| compound | system | method | remark | result |
|---|---|---|---|---|
| Si-doped anatase TiO2 (1 Si replacing Ti per 8 f.u.) | (001) film at -2% biaxial strain, space group P-42m, the ideal anatase cell's axes a ≤ b, single domain at 0 K and fixed strain | DFT (PBEsol) | the same calculation in r2SCAN+rVV10 missed its lab check | large-signal out-of-plane permittivity over ±1 MV/cm 25.8; out-of-plane polarization change ΔP_⊥ under an applied field of 1 MV/cm 2.19 μC/cm²; stored energy density U (E = 1 MV/cm, out of plane) 1.10 J/cm³ |
| rutile TiO2 with 1 Mg substituting for Ti and 1 Mg interstitial per 16 formula units | lowest arrangement found, stress-free, space group Cm, the ideal rutile cell's axes a ≤ b, single domain at 0 K and fixed strain | DFT (PBEsol) | the same calculation in r2SCAN+rVV10 missed its lab check; the rutile cell can't hold a distortion that may lower it; undoped rutile TiO2 comes out much too soft | dielectric constant along c between fields of ±1 MV/cm 89.3; change in c-axis polarization from 0 to 1 MV/cm 7.82 μC/cm²; energy stored per unit volume in a 1 MV/cm field parallel to c 3.90 J/cm³ |
| r-TiO2 (rutile phase) | (111) film strained 25% of the way to the lattice of RuO2, space group C2/m, the ideal rutile cell's axes a ≤ b, single domain at 0 K and fixed strain | r²SCAN+rVV10 with PBEsol's Born charges and ε∞ | this method missed its lab check; its symmetry isn't settled; undoped rutile TiO2 comes out much too soft | large-signal out-of-plane permittivity over ±1 MV/cm 262; out-of-plane polarization change ΔP_⊥ under an applied field of 1 MV/cm 23.14 μC/cm²; stored energy density U (E = 1 MV/cm, out of plane) 9.64 J/cm³ |
| rock-salt MgO with 1 Be for Mg in 16 formula units | (111) film clamped to the lattice of TiN, space group Cm, pseudocubic axes a ≤ b ≤ c, single domain at 0 K and fixed strain | DFT-LDA | not checked against measurements; r2SCAN+rVV10 misses the rise in permittivity seen in real (Be,Mg)O films | large-signal out-of-plane permittivity over ±1 MV/cm 9.92; electric-field-induced polarisation at 1 MV/cm along the stiffer of the two film-normal directions 0.79 μC/cm²; electrostatic energy density stored at 1 MV/cm in the dielectrically stiffer direction along the film normal 0.39 J/cm³ |
| perovskite BaTiO3 with 2 Ca for Ba in 8 formula units | one quasi-random cell, stress-free, space group P4mm, pseudocubic axes a ≤ b ≤ c, single domain at 0 K and fixed strain | DFT-LDA | the same calculation in r2SCAN+rVV10 missed its lab check; the perovskite cell's tilts and polarity may come from its cation order; the cell is polar, so this may be a frozen ferroelectric's response | large-signal permittivity along b over ±1 MV/cm 175; field-induced polarization along b at 1 MV/cm 15.43 μC/cm²; dielectric energy density at an applied field of 1 MV/cm in the b direction 5.93 J/cm³ |
| rutile TiO2 with 1 Ti replaced by Dy and 1 by Ta in a supercell of 8 formula units | lowest arrangement found, stress-free, space group Cm, the ideal rutile cell's axes a ≤ b, single domain at 0 K and fixed strain | DFT-LDA | the same calculation in r2SCAN+rVV10 missed its lab check; the cell is polar, so this may be a frozen ferroelectric's response; its symmetry isn't settled; undoped rutile TiO2 comes out much too soft | large-signal permittivity along b over ±1 MV/cm 108; b-axis induced polarization at E = 1 MV/cm (stiffer bias polarity) 9.49 μC/cm²; energy stored per unit volume in a 1 MV/cm field along the stiffer of the ±b directions 4.59 J/cm³; P_ind along b at 1 MV/cm (softer field polarity) 9.54 μC/cm²; energy storage density at 1 MV/cm along b, in the softer direction 4.67 J/cm³ |
| anatase TiO2 with 1 Ga for Ti and 1 V for Ti in 8 formula units | lowest arrangement found, stress-free, space group P-42m, the ideal anatase cell's axes a ≤ b, single domain at 0 K and fixed strain | DFT (PBEsol) | the same calculation in r2SCAN+rVV10 missed its lab check | large-signal permittivity along b over ±1 MV/cm 61.6; field-induced polarization along b at 1 MV/cm 5.37 μC/cm²; dielectric energy density at an applied field of 1 MV/cm in the b direction 2.66 J/cm³ |
| SrZrO3 perovskite | (001) film at -2% biaxial strain, space group P21/m, pseudocubic axes a ≤ b, single domain at 0 K and fixed strain | r²SCAN+rVV10 with PBEsol's Born charges and ε∞ | not checked against measurements | large-signal out-of-plane permittivity over ±1 MV/cm 41.2; out-of-plane polarization change ΔP_⊥ under an applied field of 1 MV/cm 3.56 μC/cm²; stored energy density U (E = 1 MV/cm, out of plane) 1.77 J/cm³ |
| r-TiO2 (rutile phase) | (110) film at +0.5% biaxial strain, space group Ima2, the ideal rutile cell's axes a ≤ b, single domain at 0 K and fixed strain | DFT (PBEsol) | the same calculation in r2SCAN+rVV10 missed its lab check; undoped rutile TiO2 comes out much too soft | large-signal out-of-plane permittivity over ±1 MV/cm 195; out-of-plane polarization change ΔP_⊥ under an applied field of 1 MV/cm 17.19 μC/cm²; stored energy density U (E = 1 MV/cm, out of plane) 7.15 J/cm³ |
| periodic stack of TiO2 and SiO2 (101) layers sharing one rutile lattice | 1 and 3 cation planes in turn, stress-free, space group P21, the ideal rutile cell's axes, single domain at 0 K and fixed strain | DFT-LDA | the same calculation in r2SCAN+rVV10 missed its lab check; functionals disagree on how polar it is; the cell is polar, so this may be a frozen ferroelectric's response; undoped rutile TiO2 comes out much too soft | out-of-plane dielectric constant between fields of ±1 MV/cm 15.8; out-of-plane polarisation induced by a field of 1 MV/cm 1.31 μC/cm²; stored energy density ∫E dP from 0 to 1 MV/cm normal to the layers 0.65 J/cm³ |
| Ti- and O-deficient SrTiO3 perovskite (1 V_Ti and 2 V_O in 8 formula units) | lowest arrangement found, stress-free, space group P1, pseudocubic axes a ≤ b ≤ c, single domain at 0 K and fixed strain | DFT-LDA | the same calculation in r2SCAN+rVV10 missed its lab check; the cell is polar, so this may be a frozen ferroelectric's response; omits the quantum motion that keeps real SrTiO3 non-polar | large-signal ε_r (E ∥ a, ±1 MV/cm) 85.1; induced polarization P_ind (1 MV/cm, E ∥ a, stiffer sense) 7.14 μC/cm²; ESD at 1 MV/cm along a (stiffer bias polarity) 3.39 J/cm³; field-induced polarization along a at 1 MV/cm (softer sense) 7.75 μC/cm²; energy storage density (ESD) at 1 MV/cm in the softer of the ±a directions 3.76 J/cm³ |
| perovskite-phase SrTiO3 with Hf occupying 1 of the Ti sites in 8 formula units | stress-free, space group R3, pseudocubic axes a ≤ b ≤ c, single domain at 0 K and fixed strain | DFT (PBEsol) | the same calculation in r2SCAN+rVV10 missed its lab check; seems to include a switch that may be irreversible; the cell is polar, so this may be a frozen ferroelectric's response; omits the quantum motion that keeps real SrTiO3 non-polar | dielectric constant along c between fields of ±1 MV/cm 241; electric polarisation induced by a 1 MV/cm field in the less polarisable sense of the c axis 6.23 μC/cm²; charged energy density at 1 MV/cm along c, in the less polarisable sense 2.87 J/cm³; field-induced polarization at 1 MV/cm along c (softer field polarity) 36.22 μC/cm²; c-axis energy storage density (ESD) at 1 MV/cm for the softer polarity 3.20 J/cm³ |
| rock-salt MgO with 8 Ca for Mg in 16 formula units | one quasi-random cell, stress-free, space group P1, pseudocubic axes a ≤ b ≤ c, single domain at 0 K and fixed strain | DFT (PBEsol) | not checked against measurements; r2SCAN+rVV10 misses the rise in permittivity seen in real (Be,Mg)O films | large-signal ε_r (E ∥ a, ±1 MV/cm) 26.6; induced polarization P_ind (1 MV/cm, E ∥ a, stiffer sense) 2.17 μC/cm²; ESD at 1 MV/cm along a (stiffer bias polarity) 1.05 J/cm³; field-induced polarization along a at 1 MV/cm (softer sense) 2.37 μC/cm²; energy storage density (ESD) at 1 MV/cm in the softer of the ±a directions 1.17 J/cm³ |
| (Ba + F)-doped rutile TiO2 (8-f.u. cell, 1 Ti replaced with Ba, 2 O replaced with F) | lowest arrangement found, stress-free, space group Imm2, the ideal rutile cell's axes a ≤ b, single domain at 0 K and fixed strain | DFT (PBEsol) | the same calculation in r2SCAN+rVV10 missed its lab check; the rutile cell is partly reconstructed; undoped rutile TiO2 comes out much too soft | large-signal permittivity along b over ±1 MV/cm 33.9; b-axis induced polarization at E = 1 MV/cm (stiffer bias polarity) 2.90 μC/cm²; energy stored per unit volume in a 1 MV/cm field along the stiffer of the ±b directions 1.44 J/cm³; P_ind along b at 1 MV/cm (softer field polarity) 2.94 μC/cm²; energy storage density at 1 MV/cm along b, in the softer direction 1.46 J/cm³ |
| rutile TiO2 with 1 N for O and 1 F for O in 16 formula units | lowest arrangement found, stress-free, space group Fmm2, the ideal rutile cell's axes a ≤ b, single domain at 0 K and fixed strain | r²SCAN+rVV10 with PBEsol's Born charges and ε∞ | this method missed its lab check; functionals disagree on how polar it is; the cell is polar, so this may be a frozen ferroelectric's response; undoped rutile TiO2 comes out much too soft | dielectric constant along c between fields of ±1 MV/cm 238; change in c-axis polarization from 0 to 1 MV/cm 21.00 μC/cm²; energy stored per unit volume in a 1 MV/cm field parallel to c 8.48 J/cm³ |
| rutile-type TiO2 with 2 substitutional Er on the Ti sublattice and 1 vacancy on the O sublattice per 12-formula-unit cell | lowest arrangement found, stress-free, space group Pm, the ideal rutile cell's axes a ≤ b, single domain at 0 K and fixed strain | r²SCAN+rVV10 with PBEsol's Born charges and ε∞ | this method missed its lab check; the rutile cell can't hold a distortion that may lower it; functionals disagree on whether it's polar; the cell is polar, so this may be a frozen ferroelectric's response; its symmetry isn't settled; undoped rutile TiO2 comes out much too soft | large-signal permittivity along b over ±1 MV/cm 57.2; b-axis induced polarization at E = 1 MV/cm (stiffer bias polarity) 4.93 μC/cm²; energy stored per unit volume in a 1 MV/cm field along the stiffer of the ±b directions 2.30 J/cm³; P_ind along b at 1 MV/cm (softer field polarity) 5.02 μC/cm²; energy storage density at 1 MV/cm along b, in the softer direction 2.34 J/cm³ |